Calculated properties

amorphous SiO2 with 4.1 OH per nm², reaction O-H* + Ru(tmm)(CO)3 → O-Ru(CO)3(tmm·H)* (Ru(tmm)(CO)3 = tricarbonyl(trimethylenemethane)ruthenium) at a full inhibitor layer of (dimethylamino)trimethylsilane (bound by SiMe3(NMe2) + H* → SiC3H9* + C2H7N; 2.8 per nm²), less one molecule per cell,, 1.45 nm² cell, gas at 10 Pa by transition-state theory on ωB97M-V//r2SCAN+rVV10 (remark: not checked against measurements; one patch of a glass that a learned potential made; the slab has a lower form; with estimated vibrations) → activation energy for reaction out of the adsorbed state from the Arrhenius equation at 250 °C 1.60 eV, log10(k/s⁻¹) from the adsorbed state at 250 °C -3.5, log10(k_rev/s⁻¹) at 250 °C 0.9, log10 of the forward turnover frequency in s⁻¹ at 250 °C, neglecting the reverse reaction -11.0
reaction MoH2Cp2* → MoHCp2* + H* on Mo(110) precovered with 4.6 NH per nm², simulation cell of 1.75 nm² in the surface plane by RPBE//rev-vdW-DF2 (remark: the clean surface's value is doubtful) → ETS(covered) − ETS(clean), both relative to the gas phase 0.76 eV
Si in Fd-3m, under a constant hydrostatic pressure of 8 GPa, in tension along [100], other stresses relaxed, stress and strain counted from the hydrostatic state by r2SCAN meta-GGA (remark: past the first instability in r2SCAN) → shortest Si–Si bond length at peak stress among bonds present in the unstrained crystal 2.41 Å, longest Si–Si bond length at peak stress (bonds as defined in the unstrained crystal) 2.41 Å
bare TiN(100), reaction Ru(dmbd)(CO)3 → Ru(CO)3* + dmbd* (Ru(dmbd)(CO)3 = tricarbonyl(2,3-dimethylbutadiene)ruthenium) at a full inhibitor layer of ethanol (bound by EtOH → C2H5O* + ½ H2; 6.7 per nm²), less one molecule per cell,, 1.78 nm² cell by rev-vdW-DF2//r2SCAN+rVV10 (remark: not checked against measurements; a structure isn't fully relaxed; from a constrained structure, not a true saddle; its electronic state is in doubt) → activation energy from the adsorbed state 2.48 eV
surface reaction CH₂CHC(CCH)CHC_ads → CHCHC(CCH)CHC_ads + H_ads on single-crystal Ru(101̄5) by rev-vdW-DF2 (remark: this method missed its lab check) → forward activation barrier from the adsorbed reactant 0.55 eV
m-hafnia, bromine dopant on an oxygen site, O site in a shell of 3 Hf, mean radius 2.08 Å, charge states 0 and -1 with net moments of 1 μB and 0 μB respectively by HSE06 hybrid DFT → acceptor level (0/-) above Ev 5.50 eV, acceptor level (0/-) below Ec 0.22 eV
atomic Cl adsorbed on β-Si3N4(0001) with 6.0 F and 6.0 NH per nm², coverage of 0.67 nm⁻² by rev-vdW-DF2//r2SCAN+rVV10 (remark: not checked against measurements; the gap nearly closes, so it's sensitive to the cell and method) → binding energy to the surface (negative if bound) -0.63 eV, Ead referenced to 0.5 Cl₂ 0.78 eV
O vacancy occupied by a single H atom in a-InGaZnO₄, charge state -1, H bonded to Zn (1.61 Å) and Ga (1.90 Å), closest O 2.55 Å away from H by r2SCAN meta-GGA (remark: a learned potential made the glass; this method's wavenumbers just missed their lab check) → wavenumber of the stiffest harmonic H mode 1583 cm⁻¹, net charge on H by Bader partitioning -0.48 e